V_Re–O_i in Al-Re compound Al6Re [Cmcm, no. 63] was studied in DFT (r2SCAN) (remark: not checked against measurements; probably only metastable against splitting into two defects), where its formation energy relative to that of O's most stable site (extreme Al-rich limit, where a native defect costs no energy) equals 0.40 eV, its formation energy relative to that of O's most stable site (extreme Re-rich limit, where a native defect costs no energy) equals 3.08 eV and its formation energy relative to that of O's most stable site (chemical potentials midway between their two extremes) equals 1.74 eV.